Calculated properties

At the DFT (r2SCAN) level, a (01-12)-oriented surface of rhombohedral LaFe6Pt2TlSb24 (R-3) (non-spin-polarized) (remark: may be polar) shows a surface energy of 0.98 J/m².
According to r2SCAN+rVV10, the (20-1) surface of Cs6Ta5ReOCl2F32 (P1) has a surface energy of 0.16 J/m².
According to r2SCAN+rVV10, a (332)-oriented surface of tetragonal GaSn2Br5 (I4/mcm) has a surface energy of 0.22 J/m².
According to DFT (r2SCAN), a (213)-oriented surface of wulfenite (PbMoO4) has a surface energy of 0.33 J/m².
At the DFT (r2SCAN) level, the (013) surface of InGaAsP (I212121) shows a surface energy of 0.82 J/m².
According to DFT (r2SCAN), a (001)-oriented surface of monoclinic Ba2Hg(BO3)2 (C2/m) (remark: perhaps lowered by a distortion) has a surface energy of 0.43 J/m².
According to DFT (r2SCAN), the (114) surface of GaGe6As (I-42m) has a surface energy of 0.93 J/m².
According to DFT (r2SCAN), a (101)-oriented surface of tetragonal PdS (P42/mmc) has a surface energy of 0.74 J/m².
At the DFT (r2SCAN) level, a (100)-oriented surface of orthorhombic Ba2SrOs3Ir3B6 (Cmme) shows a surface energy of 0.81 J/m².
According to DFT (r2SCAN), a (120)-oriented surface of tetragonal Tl2In4Ga4Te19 (P-4) has a surface energy of 0.22 J/m².
At the r2SCAN+rVV10 level, a (0001)-oriented surface of trigonal SnMoO2S2 (P3m1) shows a surface energy of 0.19 J/m².
According to DFT (PBEsol), a (211)-oriented surface of cubic Mg3Rh4Al (Im-3m) has a surface energy of 2.12 J/m².